When a sulfur dopant on a fluorine site in MnSrF6 (R-3m, No. 166) (1 in 24) is calculated with r2SCAN+rVV10, the highest spin magnetic moment among all atomic sites is 2.604 μB.
When the (100) surface plane of AuPt (Cmmm, No. 65) (6.9 Å film) is calculated with LDA, the work function is 5.2 eV.
When Bi4SrBaS12 (C2/m, No. 12) is calculated with rev-vdW-DF2 (remark: doubtful: it includes the strain energy of another functional's geometry), the formation energy from the elements is -0.4 eV/atom.
When a vanadium dopant on a zirconium site in a sheet of ZrHf2S4Se2 (1 in 4) is calculated with SevenNet-l3i5 (machine-learned potential), the energy of substitution is 2.5 eV.